Calculated properties

According to DFT-PBEsol, CdCu₂SiS₂Te₂ (space group #42) has an average electron effective mass of 0.14 m0.

According to LAK, BiHgRbBr₃Cl₃ (space group #1) has an average electron effective mass of 0.84 m0.

According to DFT-r2SCAN, MnBaSO (space group #11) has an average electron effective mass of 0.75 m0.

At the DFT-r2SCAN level, AuRbS₂ (space group #127) shows an average electron effective mass of 0.66 m0.

According to DFT-HSE06, ZnBe₃SeTe₃ (space group #6) has an average electron effective mass of 0.30 m0.

According to DFT-r2SCAN, CsLiCdO2 (space group P3m1) has an average electron effective mass of 0.32 m0.

At the TASK level, Ag₂Y₂Ba₂S₄TeSe (space group #38) shows an average electron effective mass of 0.80 m0.

According to DFT-r2SCAN, AgMg2AlO4 (space group I-42m) has an average electron effective mass of 0.35 m0.